Simulation summary

* monoclinic SnSi2GeO8 (space group Pm, monoclinic): DFT-PBE average distance from Si to its 6 nearest neighbors 1.835 Å, average distance from Ge to its 6 nearest neighbors 1.912 Å
* orthorhombic SrPbSiGeO6 (space group Pmmm, orthorhombic): DFT-PBEsol average distance from Si to its 6 nearest neighbors 1.843 Å
* CdSiO3 (space group Cm): DFT-PBEsol average distance from Si to its 6 nearest neighbors 1.955 Å
* orthorhombic TiSi3O8 (space group C222, orthorhombic): DFT-PBEsol average distance from Si to its 6 nearest neighbors 1.796 Å
* orthorhombic Sn2SiGeO8 (space group Immm, orthorhombic): DFT-PBEsol average distance from Si to its 6 nearest neighbors 1.831 Å
* triclinic SiGeS4O12 (space group P-1, triclinic): DFT-r2SCAN average distance from Si to its 6 nearest neighbors 1.781 Å
* monoclinic PtPd2NiSi4 (space group Pm, monoclinic): DFT-PBEsol average distance from Si to its 6 nearest neighbors 2.466 Å
* orthorhombic SnSiGe2O8 (space group Immm, orthorhombic): DFT-PBEsol average distance from Si to its 6 nearest neighbors 1.833 Å
* monoclinic SnSiSe4 (space group P2_1/c, monoclinic): DFT-PBEsol average distance from Si to its 6 nearest neighbors 2.513 Å
* SnSi3O8 (space group Immm): DFT-r2SCAN average distance from Si to its 6 nearest neighbors 1.815 Å